Computed values

r2SCAN+rVV10//rev-vdW-DF2 gives CH2N adsorbed on Al/Ru-terminated RuAl(110) (remark: the same calculation in rev-vdW-DF2 missed its lab check; the slab's lower magnetic state isn't used) a formation energy w.r.t. CH₄(g) + NH₃(g) + H₂(g) of 0.67 eV.
optB88-vdW//rev-vdW-DF2 predicts that the cyclic adsorbate cyclo[CH(O)CH₂CH₂CHCHCH₂CH₂CH] on an Ir(100) slab (remark: the same calculation in rev-vdW-DF2 missed its lab check; some starts fell apart, so it may be short-lived) has a formation energy w.r.t. H₂O(g) + CH₄(g) + H₂(g) of 6.26 eV.
rev-vdW-DF2 predicts that SiH3SiH2 adsorbed on Mo(321) precovered with 6.3 I per nm² (1.11 nm² cell) (remark: this method missed its lab check on clean surfaces; the layer rearranges into a higher form than its reference, and a lower one may exist; an adsorbate has partly split) has a ΔE_f [SiH₄(g)/H₂(g) reference] of -1.76 eV.
HSE predicts that Ge on Si's site near the interface of HfO2/SiO2 on Si(001) (1.2 Å into the amorphous SiO2 from interface 2, the first interface of SiO2 with HfO2, at a site bonded to 4 O, Fermi level at the VBM of Si, against Ge and Si) (remark: one site in one model; includes a wider rearrangement of the stack; not checked against measurements) has a defect formation energy in charge state -1 of 5.13 eV and a defect formation energy in charge state -2 of 5.12 eV.